Simulation summary

C2H6AuO2PS2 (P-1, No. 2) by r2SCAN+rVV10 shifted to the HSE06 gap -> energy at which direct absorption first reaches 1 per micrometre 3.27 eV, calculated optical absorption onset relative to E_g 0.00 eV, energy at which direct absorption first reaches 10 per micrometre 3.27 eV, direct contribution to the absorption coefficient at 589 nm 0.00 per μm, theoretical maximum power conversion efficiency of a 0.5 μm thick solar cell from direct absorption 2.5 %
Ba3Ge4P6 (P2_1/m, No. 11) by r2SCAN+rVV10 -> hole effective mass along b 0.45 m0, m_h* (4° from c) 0.75 m0, hole effective mass at 4 degrees from the direction perpendicular to the bc plane 0.99 m0
ScTi2O5 (Cc, No. 9) by GW (G0W0 from HSE06) -> calculated band gap 1.72 eV
YNbAsO (P4/nmm, No. 129) by r2SCAN -> magnetic moment per atom 0.00 μB/atom
La3Ta2O2N5 (I4/mmm, No. 139) by r2SCAN -> Pugh's ratio B/G 2.04, longitudinal wave speed c_L 6.27 km/s, transverse sound velocity 3.42 km/s, v_m 3.81 km/s, Debye temperature 468 K, glass limit of κ_lat 1.2 W/m-K
RbPuGeSe4 (P-1, No. 2) by r2SCAN+rVV10 -> V_zz(Rb) 2.39 ×10²¹ V/m², Rb-site field-gradient asymmetry parameter 0.23, absolute value of the nuclear quadrupole coupling constant of rubidium 7.72 MHz, Rb NQR frequency ν_NQR (highest line) 3.89 MHz, V_zz(Ge) -2.40 ×10²¹ V/m², Ge-site field-gradient asymmetry parameter 0.56
ScCuGa (C2/m, No. 12) by r2SCAN -> elastic constant C11 170 GPa, elastic constant C12 63.0 GPa, elastic constant C13 63.1 GPa, elastic constant C22 207 GPa, elastic constant C23 68.4 GPa, elastic constant C33 177 GPa
Hf2ZrCo3 (P4/mmm, No. 123) by r2SCAN -> elastic constant C11 254 GPa, elastic constant C12 90.1 GPa, elastic constant C13 89.8 GPa, elastic constant C33 255 GPa, elastic constant C44 75.6 GPa, elastic constant C66 76.6 GPa
FeRh4ZnAl2 (P4/mmm, No. 123) by r2SCAN -> elastic constant C11 366 GPa, elastic constant C12 124 GPa, elastic constant C13 149 GPa, elastic constant C33 338 GPa, elastic constant C44 123 GPa, elastic constant C66 93.8 GPa
Y4Sn2N (I4/mmm, No. 139) by r2SCAN -> G-modulus 41.4 GPa, E 106 GPa, Poisson coefficient 0.28, density ρ 5.73 g/cc, bulk modulus 78.4 GPa, universal anisotropy 0.50
Cs2HfCl4F2 (C2/m, No. 12) by HSE06 -> calculated E_g^dir 5.78 eV, calculated E_gap with SO coupling 5.77 eV, calculated SOC-corrected minimum direct gap 5.77 eV
Sb2S3 (R-3m, No. 166) by r2SCAN+rVV10 shifted to the HSE06 gap -> long-wavelength limit of the optical refractive index n_∞ 4.13, high-frequency dielectric constant 17.0, n(589 nm) 5.23, optical birefringence (λ → ∞) 0.341, birefringence at 589 nm 1.571, energy at which direct absorption first reaches 1 per micrometre 1.17 eV; vs measured: Sb2S3 (Pnma): refractive index 3.308 (at 1550 nm, crystalline state, ellipsometry); Sb2S3 (phase not stated): electronic permittivity 7.2 (single crystal, in the basal plane, 90 K, far-infrared reflectivity); Sb2S3 (stibnite, Pnma): size of the birefringence 0.22 (single crystal, at 656 nm, difference of two measured principal indices)
La2Ni4InSb3 (P-4m2, No. 115) by r2SCAN -> interband ε_2 averaged over 800–2500 nm 22
Hf3FeRu4 (P4/mmm, No. 123) by r2SCAN -> volume-specific absorption cross-section σ_abs/V of a small sphere in H₂O (400–700 nm) 9.7 μm²/μm³, volume-specific absorption cross-section σ_abs/V of a small sphere in H₂O (700–1350 nm) 4.1 μm²/μm³
La2Ag3Al (Fmmm, No. 69) by r2SCAN -> 5d-projected local density of states at the Fermi level per eV per lanthanum atom 1.18, 4f-projected local density of states at the Fermi level per eV per lanthanum atom 0.14, 4d-projected local density of states at the Fermi level per eV per silver atom 0.063, 3p-projected local density of states at the Fermi level per eV per aluminum atom 1.05
YOsB2 (Pnma) by r2SCAN -> G-modulus 136 GPa, E 338 GPa, Poisson coefficient 0.24, density ρ 10 g/cc, bulk modulus 214 GPa, universal anisotropy 0.22
Rb2Pb2Se2S (C2/m) by HSE06 -> calculated E_g^dir 1.83 eV, calculated E_gap with SO coupling 1.14 eV, calculated SOC-corrected minimum direct gap 1.45 eV
Sr2RhIr2 (Immm) by r2SCAN -> DOS at the Fermi level (SOC included) 0.51 per eV per atom
Y2RhIrGa4 (Amm2, No. 38) by r2SCAN -> elastic constant C44 10.0 GPa, elastic constant C55 55.2 GPa, elastic constant C66 77.2 GPa
WCoIr2 (Cmcm, No. 63) by r2SCAN -> abs(m_spin) on Co (SOC) 1.55 μ_B
V3Ge5 (Pnna, No. 52) by r2SCAN -> average atomic basin volume of vanadium from Bader analysis 10.9 Å^3, average atomic basin volume of germanium from Bader analysis 18.4 Å^3
double perovskite Ba2YSbO6 (Fm-3m, No. 225) by r2SCAN -> volume 15.0 A^3/atom
Sr2Zn2Ge (C2/m, No. 12) by r2SCAN -> density of electronic states at ε_F 0.37 per eV per atom
Zr3Mn2Ga6 (Pmmn, No. 59) by r2SCAN -> electron occupation of the 4p subshell per gallium atom 2.3, Ga 4p-band center vs. E_F (occupied states) -3.26 eV
Ca4BiNSe (Cmcm) by r2SCAN+rVV10 -> G-modulus 35.7 GPa, E 87.2 GPa, Poisson coefficient 0.22, density ρ 4.41 g/cc, bulk modulus 52.2 GPa, universal anisotropy 0.30
Ti2Ni2Pt (P4/mbm, No. 127) by r2SCAN -> average atomic basin volume of titanium from Bader analysis 9.2 Å^3, average atomic basin volume of nickel from Bader analysis 13.8 Å^3, average atomic basin volume of platinum from Bader analysis 20.8 Å^3
Nd2WO6 (C2/c) by r2SCAN -> average atomic basin volume of neodymium from Bader analysis 16.2 Å^3, average atomic basin volume of tungsten from Bader analysis 9.7 Å^3, average atomic basin volume of oxygen from Bader analysis 14.0 Å^3
BaCu2SbAs (P4/nmm) by r2SCAN -> G-modulus 31.1 GPa, E 80.8 GPa, Poisson coefficient 0.30, density ρ 7.01 g/cc, bulk modulus 67.1 GPa, universal anisotropy 0.06
PdP4 (P2_1/c, No. 14) by r2SCAN -> elastic constant C46 -7.9 GPa
Au3ZnGa (P2_1/m, No. 11) by r2SCAN -> energy width ΔE of the hyperbolic window 0.00 eV, interband ε_2 averaged over 800–2500 nm 56
Sr2MgAg4In3 (P-4m2, No. 115) by r2SCAN -> 4d-projected local density of states at the Fermi level per eV per strontium atom 0.67, 4d-projected local density of states at the Fermi level per eV per silver atom 0.061, 5s-projected local density of states at the Fermi level per eV per indium atom 0.051, 5p-projected local density of states at the Fermi level per eV per indium atom 0.89
BaLa2Te4 (Pnma) by r2SCAN+rVV10 -> elastic constant C11 58.9 GPa, elastic constant C12 25.7 GPa, elastic constant C13 23.9 GPa, elastic constant C22 66.1 GPa, elastic constant C23 32.2 GPa, elastic constant C33 61.3 GPa